Calculated properties

Cs4 S3 Sn1 Te1 [Imm2, orthorhombic] (Cm site ordering, fraction of unlike pairs = 33%) was studied in LDA, where its electron effective mass equals 0.52 m_0.

Ba1 O6 Pb1 Ti2 [Pmm2, orthorhombic] was studied in PW91 (remark: doubtful), where its electron effective mass equals 0.68 m_0.

CaCH2O3Cl [C2/m] (-1.5% biaxial strain in the (001) plane, other dimensions held) was studied in PBEsol (remark: doubtful), where its electron effective mass equals 3.02 m_0.

Within revPBE, K4 S4 Sn1 [P-43m, cubic] is found to have an electron effective mass of 0.44 m_0.

Lu1 O4 Ta1 [P21, monoclinic] was studied in SCAN, where its electron effective mass equals 1.76 m_0.

Within GLLB-SC, Hf2Zr2S7Se [Cm] is found to have an electron effective mass of 0.37 m_0.

Mg1 O5 Sn2 [Cmcm, orthorhombic] was studied in LAK, where its electron effective mass equals 0.29 m_0.

Within LDA, Janus SnSSe [P3m1] (+1% biaxial strain in the (0001) plane, other dimensions held) is found to have an electron effective mass of 0.30 m_0.

Within optB88-vdW, Cl3 Cs1 Sr1 [Cm, monoclinic] (ε_[100] = +0.75%, uniaxial) (remark: doubtful) is found to have an electron effective mass of 0.41 m_0.

Within PBE, Bi1 Na3 Se3 [P213, cubic] (at 2 GPa) is found to have an electron effective mass of 0.85 m_0.

ordered CuI0.25Cl0.75 [P-43m, cubic] was studied in GLLB-SC, where its electron effective mass equals 0.27 m_0.

Ag1 O1 Rb1 [I4/mmm, tetragonal] was studied in PBE+D4, where its electron effective mass equals 0.56 m_0.

Mo1 O9 W2 [Cmmm, orthorhombic] was studied in PBEsol (remark: doubtful: the gap is so narrow that the bands may be inverted), where its electron effective mass equals 0.22 m_0.

Al3 In1 O8 Zn2 [R-3m, rhombohedral] was studied in PBEsol, where its electron effective mass equals 0.30 m_0.

Within PBE, ZnSnO3 [R32] (-1.2% biaxial strain in the (0001) plane) is found to have an electron effective mass of 0.18 m_0.

La1 Nb1 O4 [P-4m2, tetragonal] was studied in PBE (remark: doubtful), where its electron effective mass equals 0.68 m_0.